Formula; System; Functional; Remark; Initial-state O 1s core-level binding energy shift relative to the O average in the defect-free film [eV]; Initial-state oxygen 1s core-electron binding energy minus that of the same atom without the defect [eV]
a-Ga-Zn-O (cation ratio Ga:Zn = 5:1); "O atom (bonded to 3 Ga; 2.80 Å from the defect) at an O vacancy holding one H (charge -1; as H on metal; the missing O was bonded to 3 Ga; nearest metals Ga at 1.8 Å, Ga at 1.8 Å, Ga at 2.5 Å, Ga at 3.4 Å and Ga at 3.7 Å)"; DFT (r2SCAN); "not checked against measurements; a learned potential made the glass; metals trap two of the electrons; without the cell's charged background, about 0.2 eV higher per unit of positive charge; with the core hole its sign may differ"; -0.13; -0.11
amorphous indium gallium zinc oxide with an atomic ratio of In:Ga:Zn = 2:3:1; "O atom (bonded to 1 Ga and 2 Zn; to 1 In, 1 Ga and 2 Zn without the defect; 3.07 Å from the defect) at an O vacancy (charge +2; the missing O was bonded to 2 In and 2 Zn; nearest metals In at 1.8 Å, Zn at 2.0 Å, Zn at 2.3 Å, In at 3.0 Å and Ga at 3.3 Å)"; DFT (r2SCAN); "not checked against measurements; a learned potential made the glass; without the cell's charged background, about 0.2 eV higher per unit of positive charge; with the core hole its sign may differ"; 0.13; -0.56
amorphous In-Zn oxide (In:Zn = 5:1); "O atom (of a hydroxyl; neighbours In at 2.22 Å (which has 5 O), In at 2.26 Å (5 O), In at 2.27 Å (6 O); H at 1.002 Å; 1.0 Å from the defect) at interstitial H (charge +1; as a hydroxyl; nearest metals In at 2.5 Å, In at 2.6 Å, In at 2.7 Å, In at 2.8 Å and Zn at 2.9 Å)"; DFT (r2SCAN); "not checked against measurements; a learned potential made the glass; without the cell's charged background, about 0.2 eV higher per unit of positive charge; with the core hole its sign may differ"; 0.72; 0.73
a-Ga-Zn-O (cation ratio Ga:Zn = 1:1); "O atom (bonded to 1 Ga and 2 Zn; 3.52 Å from the defect) at interstitial H (charge +1; as a hydroxyl; nearest metals Ga at 2.4 Å, Zn at 2.6 Å, Ga at 3.2 Å, Zn at 3.4 Å and Zn at 3.6 Å)"; DFT (r2SCAN); "not checked against measurements; a learned potential made the glass; includes a lasting rearrangement of the glass; without the cell's charged background, about 0.2 eV higher per unit of positive charge; with the core hole its sign may differ"; -0.21; -0.15
a-Ga-Zn-O (cation ratio Ga:Zn = 1:2); "O atom (bonded to 1 Ga and 3 Zn; 2.99 Å from the defect) at interstitial H (charge +1; as a hydroxyl; nearest metals Ga at 2.4 Å, Zn at 2.5 Å, Zn at 2.6 Å, Zn at 2.8 Å and Ga at 2.9 Å)"; DFT (r2SCAN); "not checked against measurements; a learned potential made the glass; includes a lasting rearrangement of the glass; without the cell's charged background, about 0.2 eV higher per unit of positive charge; with the core hole its sign may differ"; 0.22; -0.20
a-In-Zn-O (cation ratio In:Zn = 1:5); "O atom (bonded to 2 In and 1 Zn; 3.63 Å from the defect) at an O vacancy holding one H (charge +1; as H on metal; the missing O was bonded to 1 In and 3 Zn; nearest metals Zn at 2.0 Å, Zn at 2.2 Å, In at 2.6 Å, Zn at 2.7 Å and Zn at 3.2 Å)"; DFT (r2SCAN); "not checked against measurements; a learned potential made the glass; without the cell's charged background, about 0.2 eV higher per unit of positive charge; with the core hole its sign may differ"; -0.03; 0.25
amorphous In-Ga-Zn oxide (In:Ga:Zn = 10:1:1); "O atom (bonded to 1 In and 2 Ga; 2.76 Å from the defect) at an O vacancy holding one H (charge +1; as H on metal; the missing O was bonded to 2 Ga and 1 Zn; nearest metals Ga at 1.8 Å, Zn at 1.9 Å, Ga at 2.8 Å, Ga at 3.2 Å and In at 3.5 Å)"; DFT (r2SCAN); "not checked against measurements; a learned potential made the glass; without the cell's charged background, about 0.2 eV higher per unit of positive charge; with the core hole its sign may differ"; -0.20; -0.15
amorphous indium gallium zinc oxide with an atomic ratio of In:Ga:Zn = 3:2:1; "O atom (bonded to 2 In and 1 Ga; 3.07 Å from the defect) at an O vacancy (charge +2; the missing O was bonded to 3 In and 1 Zn; nearest metals In at 2.3 Å, In at 2.3 Å, Zn at 2.5 Å, In at 2.5 Å and Ga at 3.4 Å)"; DFT (r2SCAN); "not checked against measurements; a learned potential made the glass; includes a lasting rearrangement of the glass; without the cell's charged background, about 0.2 eV higher per unit of positive charge; with the core hole its sign may differ"; 0.07; 0.10
a-Ga-Zn-O (cation ratio Ga:Zn = 2:1); "O atom (bonded to 2 Ga and 1 Zn; 3.73 Å from the defect) at an O vacancy holding one H (charge +1; as H on metal; the missing O was bonded to 2 Ga and 1 Zn; nearest metals Ga at 2.1 Å, Zn at 2.4 Å, Ga at 2.5 Å, Ga at 2.6 Å and Zn at 3.2 Å)"; DFT (r2SCAN); "not checked against measurements; a learned potential made the glass; without the cell's charged background, about 0.2 eV higher per unit of positive charge; with the core hole its sign may differ"; -0.52; 0.10
amorphous indium gallium zinc oxide with an atomic ratio of In:Ga:Zn = 2:1:3; "O atom (bonded to 2 Ga and 1 Zn; 3.08 Å from the defect) at interstitial H (charge -1; as a hydroxyl; nearest metals Zn at 2.3 Å, Zn at 2.4 Å, Ga at 2.7 Å, Zn at 2.9 Å and Ga at 3.0 Å)"; DFT (r2SCAN); "not checked against measurements; a learned potential made the glass; it may ionize in a larger cell; metals trap two of the electrons, and in HSE06 such forms are almost never as stable as charge +1; without the cell's charged background, about 0.2 eV higher per unit of positive charge; with the core hole its sign may differ"; 0.40; 0.06
a-In-Ga-O (cation ratio In:Ga = 1:5); "O atom (neighbours Ga at 1.87 Å (which has 4 O), Ga at 1.97 Å (4 O), In at 2.27 Å (5 O), In at 2.47 Å (6 O); 1.48 Å from the defect) at an O vacancy (charge +2; the missing O was bonded to 3 Ga; nearest metals Ga at 1.6 Å, Ga at 2.0 Å, Ga at 2.1 Å, In at 2.9 Å and Ga at 3.6 Å)"; DFT (r2SCAN); "not checked against measurements; a learned potential made the glass; without the cell's charged background, about 0.2 eV higher per unit of positive charge; with the core hole its sign may differ"; 1.01; 1.53
amorphous In-Ga oxide (In:Ga = 1:2); "O atom (bonded to 1 In and 2 Ga; 3.69 Å from the defect) at an O vacancy (charge 0; the missing O was bonded to 3 Ga; nearest metals Ga at 1.6 Å, Ga at 1.7 Å, Ga at 2.3 Å, Ga at 2.9 Å and Ga at 3.1 Å)"; DFT (r2SCAN); "not checked against measurements; a learned potential made the glass; with the core hole its sign may differ"; -0.25; 0.04
amorphous indium gallium zinc oxide with an atomic ratio of In:Ga:Zn = 3:1:2; "O atom (bonded to 3 In and 1 Zn; 2.82 Å from the defect) at an O vacancy holding one H (charge +1; as H on metal; the missing O was bonded to 3 In and 1 Ga; nearest metals Ga at 1.9 Å, In at 2.2 Å, In at 2.3 Å, In at 2.7 Å and Zn at 3.0 Å)"; DFT (r2SCAN); "not checked against measurements; a learned potential made the glass; without the cell's charged background, about 0.2 eV higher per unit of positive charge; with the core hole its sign may differ"; 0.20; -0.02
a-Ga-Zn-O (cation ratio Ga:Zn = 1:5); "O atom (bonded to 1 Ga and 3 Zn; 3.04 Å from the defect) at an O vacancy with one H 2.1 Å away (charge -1; as H on metal; the missing O was bonded to 1 Ga and 2 Zn; the metals nearest to the vacant site are Ga at 1.4 Å, Zn at 1.7 Å, Zn at 1.7 Å, Zn at 2.9 Å and Ga at 3.2 Å)"; DFT (r2SCAN); "not checked against measurements; a learned potential made the glass; metals trap two of the electrons, and in HSE06 such forms are almost never as stable as charge +1; without the cell's charged background, about 0.2 eV higher per unit of positive charge; with the core hole its sign may differ"; 0.17; -0.17
a-In-Ga-O (cation ratio In:Ga = 1:1); "O atom (bonded to 3 Ga; 3.12 Å from the defect) at an O vacancy (charge 0; the missing O was bonded to 1 In and 2 Ga; nearest metals Ga at 1.5 Å, In at 1.6 Å, Ga at 2.6 Å, Ga at 3.3 Å and In at 3.4 Å)"; DFT (r2SCAN); "not checked against measurements; a learned potential made the glass; with the core hole its sign may differ"; 0.05; 0.03
amorphous indium gallium zinc oxide with an atomic ratio of In:Ga:Zn = 4:1:1; "O atom (bonded to 4 In; 2.77 Å from the defect) at an O vacancy holding one H (charge +1; as H on metal; the missing O was bonded to 3 In and 1 Zn; nearest metals In at 2.2 Å, In at 2.3 Å, Zn at 2.5 Å, In at 2.6 Å and Ga at 3.3 Å)"; DFT (r2SCAN); "not checked against measurements; a learned potential made the glass; without the cell's charged background, about 0.2 eV higher per unit of positive charge; with the core hole its sign may differ"; 0.04; 0.20
amorphous indium gallium zinc oxide with an atomic ratio of In:Ga:Zn = 4:2:3; "O atom (bonded to 2 In, 1 Ga and 1 Zn; 2.77 Å from the defect) at an O vacancy with one H 3.7 Å away (charge -1; as H on metal; the missing O was bonded to 1 In, 1 Ga and 2 Zn; the metals nearest to the vacant site are Zn at 1.6 Å, In at 2.0 Å, In at 2.2 Å, Zn at 2.3 Å and Ga at 3.0 Å)"; DFT (r2SCAN); "not checked against measurements; a learned potential made the glass; it may ionize in a larger cell; metals trap two of the electrons, and in HSE06 such forms are almost never as stable as charge +1; without the cell's charged background, about 0.2 eV higher per unit of positive charge; with the core hole its sign may differ"; 0.22; -0.25
a-In-Ga-O (cation ratio In:Ga = 2:1); "O atom (bonded to 2 In and 1 Ga; 3.58 Å from the defect) at an O vacancy (charge +2; the missing O was bonded to 2 In and 1 Ga; nearest metals Ga at 2.0 Å, In at 2.3 Å, In at 2.6 Å, Ga at 2.9 Å and Ga at 3.7 Å)"; DFT (r2SCAN); "not checked against measurements; a learned potential made the glass; without the cell's charged background, about 0.2 eV higher per unit of positive charge; with the core hole its sign may differ"; 0.13; 0.11
amorphous Ga2O3; "O atom (bonded to 3 Ga; 2.91 Å from the defect) at an O vacancy (charge 0; the missing O was bonded to 3 Ga; nearest metals Ga at 1.6 Å, Ga at 1.7 Å, Ga at 1.8 Å, Ga at 3.2 Å and Ga at 3.4 Å)"; DFT (r2SCAN); "not checked against measurements; a learned potential made the glass; with the core hole its sign may differ"; -0.40; 0.01
amorphous In-Ga-Zn oxide (In:Ga:Zn = 1:1:2); "O atom (bonded to 2 Ga and 1 Zn; 3.18 Å from the defect) at an O vacancy holding one H (charge +1; as H on metal; the missing O was bonded to 2 Ga and 1 Zn; nearest metals Ga at 1.7 Å, Zn at 2.1 Å, Ga at 2.4 Å, Zn at 3.5 Å and Zn at 3.6 Å)"; DFT (r2SCAN); "not checked against measurements; a learned potential made the glass; without the cell's charged background, about 0.2 eV higher per unit of positive charge; with the core hole its sign may differ"; 0.35; 0.03
amorphous indium gallium zinc oxide with an atomic ratio of In:Ga:Zn = 1:4:1; "O atom (bonded to 3 Ga; 3.39 Å from the defect) at an O vacancy holding two H (charge 0; as two H on metals; the missing O was bonded to 2 Ga and 1 Zn; nearest metals Ga at 1.8 Å, Ga at 2.4 Å, Zn at 2.6 Å, Ga at 3.0 Å and Ga at 3.6 Å)"; DFT (r2SCAN); "not checked against measurements; a learned potential made the glass; includes a lasting rearrangement of the glass; with the core hole its sign may differ"; 0.39; -0.18
amorphous indium gallium zinc oxide with an atomic ratio of In:Ga:Zn = 1:3:6; "O atom (bonded to 2 Ga and 1 Zn; 3.17 Å from the defect) at an O vacancy (charge +2; the missing O was bonded to 1 Ga and 3 Zn; nearest metals Zn at 2.0 Å, Zn at 2.1 Å, Zn at 2.1 Å, Ga at 2.5 Å and Zn at 3.2 Å)"; DFT (r2SCAN); "not checked against measurements; a learned potential made the glass; without the cell's charged background, about 0.2 eV higher per unit of positive charge; with the core hole its sign may differ"; 0.14; 0.03
a-In-Zn-O (cation ratio In:Zn = 1:2); "O atom (bonded to 2 In and 2 Zn; 2.47 Å from the defect) at an O vacancy holding one H (charge -1; as H on metal; the missing O was bonded to 2 In and 2 Zn; nearest metals Zn at 1.9 Å, In at 2.1 Å, Zn at 2.4 Å, In at 2.5 Å and Zn at 2.9 Å)"; DFT (r2SCAN); "not checked against measurements; a learned potential made the glass; it may ionize in a larger cell; metals trap two of the electrons, and in HSE06 such forms are almost never as stable as charge +1; includes a lasting rearrangement of the glass; without the cell's charged background, about 0.2 eV higher per unit of positive charge; with the core hole its sign may differ"; -0.21; -0.07
amorphous indium gallium zinc oxide with an atomic ratio of In:Ga:Zn = 1:3:2; "O atom (bonded to 2 Ga and 1 Zn; 3.11 Å from the defect) at an O vacancy with one H 3.9 Å away (charge -1; as H on metal; the missing O was bonded to 1 Ga and 3 Zn; the metals nearest to the vacant site are Ga at 1.6 Å, Zn at 1.6 Å, Ga at 2.0 Å, Ga at 3.2 Å and Ga at 3.3 Å)"; DFT (r2SCAN); "not checked against measurements; a learned potential made the glass; it may ionize in a larger cell; metals trap two of the electrons, and in HSE06 such forms are almost never as stable as charge +1; without the cell's charged background, about 0.2 eV higher per unit of positive charge; with the core hole its sign may differ"; -0.23; -0.17
a-InGaZnO4 at a low density of 5.53 g/cm³; "O atom (bonded to 3 In and 1 Zn; 2.67 Å from the defect) at an O vacancy with one H 2.6 Å away (charge -1; as H on metal; the missing O was bonded to 2 In and 1 Zn; the metals nearest to the vacant site are In at 1.5 Å, In at 1.9 Å, Zn at 3.3 Å, Zn at 3.4 Å and Zn at 3.5 Å)"; DFT (r2SCAN); "not checked against measurements; a learned potential made the glass; the structure isn't a minimum in HSE06; metals trap two of the electrons, and in HSE06 such forms are almost never as stable as charge +1; without the cell's charged background, about 0.2 eV higher per unit of positive charge; with the core hole its sign may differ"; 0.29; -0.11
amorphous indium gallium zinc oxide with an atomic ratio of In:Ga:Zn = 3:1:1; "O atom (bonded to 2 In and 2 Zn; 3.83 Å from the defect) at interstitial H (charge +1; as a hydroxyl; nearest metals In at 2.4 Å, Zn at 2.5 Å, Zn at 2.6 Å, In at 2.6 Å and In at 2.6 Å)"; DFT (r2SCAN); "not checked against measurements; a learned potential made the glass; without the cell's charged background, about 0.2 eV higher per unit of positive charge; with the core hole its sign may differ"; -0.05; 0.26
amorphous indium gallium zinc oxide with an atomic ratio of In:Ga:Zn = 1:1:4; "O atom (bonded to 1 Ga and 3 Zn; 2.92 Å from the defect) at interstitial H (charge -1; as H on metal; nearest metals Zn at 1.6 Å, Ga at 2.2 Å, Ga at 2.6 Å, Ga at 3.0 Å and Zn at 3.1 Å)"; DFT (r2SCAN); "not checked against measurements; a learned potential made the glass; usually not the lowest form at this charge; includes a lasting rearrangement of the glass; without the cell's charged background, about 0.2 eV higher per unit of positive charge; with the core hole its sign may differ"; -0.08; -0.32
amorphous indium gallium zinc oxide with an atomic ratio of In:Ga:Zn = 2:1:2; "O atom (bonded to 2 Ga and 1 Zn; 2.60 Å from the defect) at interstitial H (charge -1; as H on metal; nearest metals Ga at 1.7 Å, In at 1.8 Å, Zn at 3.0 Å, In at 3.0 Å and Zn at 3.1 Å)"; DFT (r2SCAN); "not checked against measurements; a learned potential made the glass; usually not the lowest form at this charge; includes a lasting rearrangement of the glass; without the cell's charged background, about 0.2 eV higher per unit of positive charge; with the core hole its sign may differ"; -0.21; -0.20
amorphous indium gallium zinc oxide with an atomic ratio of In:Ga:Zn = 1:2:1; "O atom (bonded to 2 Ga and 1 Zn; 3.88 Å from the defect) at an O vacancy holding one H (charge -1; as H on metal; the missing O was bonded to 2 In, 1 Ga and 1 Zn; nearest metals Zn at 1.9 Å, In at 2.3 Å, In at 2.3 Å, Ga at 2.5 Å and In at 3.4 Å)"; DFT (r2SCAN); "not checked against measurements; a learned potential made the glass; it may ionize in a larger cell; metals trap two of the electrons, and in HSE06 such forms are almost never as stable as charge +1; without the cell's charged background, about 0.2 eV higher per unit of positive charge; with the core hole its sign may differ"; -0.36; -0.20
amorphous indium gallium zinc oxide with an atomic ratio of In:Ga:Zn = 5:1:6; "O atom (bonded to 3 In and 1 Zn; 3.97 Å from the defect) at interstitial H (charge -1; as H on metal; nearest metals Zn at 1.6 Å, Zn at 1.7 Å, In at 3.1 Å, In at 3.4 Å and Zn at 3.4 Å)"; DFT (r2SCAN); "not checked against measurements; a learned potential made the glass; usually not the lowest form at this charge; includes a lasting rearrangement of the glass; without the cell's charged background, about 0.2 eV higher per unit of positive charge; with the core hole its sign may differ"; 0.05; 0.02